Relaxed structures from a DFT study of the gas-phase oxidative addition Rh(CH2CHCH2)(CO)2 + H2O → RhH(CH2CHCH2)(OH)(CO)2

They can include metastable forms and fragments. Learned potentials proposed many of the starting structures.

A free molecule (5 C, 7 H, 3 O and 1 Rh atoms, singlet), relaxed in ωB97X-D3(BJ):
16
pbc="F F F"
Rh 0.186 0.551 -0.021
C -0.143 -1.144 1.3
H -0.139 -1.025 2.387
H 0.608 -1.803 0.853
C -1.341 -0.87 0.601
H -2.188 -0.445 1.149
C -1.333 -0.791 -0.81
H -0.66 -1.429 -1.392
H -2.224 -0.404 -1.312
C 1.584 1.319 1.055
O 2.406 1.749 1.707
C 0.166 1.717 -1.561
O 0.152 2.366 -2.49
H -0.805 1.535 0.696
O 1.42 -0.832 -1.013
H 2.31 -0.493 -1.148
